First-principles data

formula  space group  functional  result
ordered W0.5Mo0.5S4  Amm2, orthorhombic  vdW-DF-cx  ρ 4.41 g/cm3; E_hull (compound itself excluded from the hull) 39 meV atom⁻¹
Sc2CoNi  Fm-3m, cubic  r2SCAN+rVV10  ρ 5.53 g/cm3; E_hull (compound itself excluded from the hull) 12 meV atom⁻¹; cohesive energy per atom 4.97 eV per atom; DOS(EF) 0.34 per eV per atom
SnTa2O6  R3m  r2SCAN  ρ 7.80 g/cm3; E_hull (compound itself excluded from the hull) 24 meV atom⁻¹; cohesive energy per atom 6.74 eV per atom
Ca4MgRu  F-43m, cubic  r2SCAN  ρ 2.61 g/cm3; E_hull (compound itself excluded from the hull) 77 meV atom⁻¹; cohesive energy per atom 2.69 eV per atom; DOS(EF) 0.41 per eV per atom